Calculated properties

| Formula | Symmetry | Case | Method | Remark | Result |
|---|---|---|---|---|---|
| Cr2AlB | P63/mmc, hexagonal | +1.6% uniaxial strain along [11-20], other dimensions held | HSE | without LO-TO splitting | top zone-centre optical mode 743 cm-1 |
| Pb3MgGeTe5 | R3m, rhombohedral | - | rev-vdW-DF2 | doubtful: the cell isn't fully relaxed | ΔEf -0.46 eV atom⁻¹ |
| AuAg3 | Fmmm | - | PET-MAD-S 1.6 (machine-learned potential) | - | average volume per atom 17.6 A^3/atom |
| Cu2HgIn2Se5 | Cm, monoclinic | - | HSE | - | computed Eg 0.40 eV |
| ZrAgIn | Cmcm, orthorhombic | - | HSE | - | D(E) averaged from about 0.4 eV below to about 0.4 eV above EF 0.561 states/eV per atom |
| Al6N5P | P31m | +2.4% biaxial strain in the (0001) plane, other dimensions held | r²SCAN | - | ΔE vs. the undeformed cell 17.84 meV per atom; ⟨σ∥⟩ (tension positive) 9.890 GPa |
| PbHg2SeTe2 | P3m1, trigonal | - | SCAN | - | D(E) averaged from about 0.2 eV below to about 0.2 eV above EF 0.325 states/eV per atom |
| SnMo3Se8 | R-3 | - | GGA-PBEsol | - | average volume per atom 20.6 A^3/atom |
| Ba2YAg5S6 | C2/m, monoclinic | +1% biaxial strain in the (010) plane | r²SCAN | - | computed Eg 1.62 eV |
| Rb4BeAs2 | R-3m | - | GGA-PBEsol | without LO-TO splitting | top zone-centre optical mode 767 cm-1 |
| Hf2Si | I4/mcm | - | GGA-PBEsol | - | average volume per atom 18.2 A^3/atom |
| BN | Fmm2, orthorhombic | +2% biaxial strain in the (010) plane | rev-vdW-DF2 | doubtful: two programs disagree under rev-vdW-DF2 | ΔE vs. the undeformed cell 22.53 meV per atom |
| Al2In2PAsSb2 | Fmm2, orthorhombic | - | GGA-PBEsol | doubtful: the gap is so narrow that the bands may be inverted | me* 0.06 m₀ |
| Ti3CuN | P63/mmc | - | r²SCAN | - | D(E) averaged from about 0.2 eV below to about 0.2 eV above EF 0.697 states/eV per atom |
| AuCNS | R3m | - | MS2 | - | computed Eg 1.22 eV |
| MnGa | Pm-3m, cubic | - | r²SCAN | - | net spin moment 1.73 μB per atom |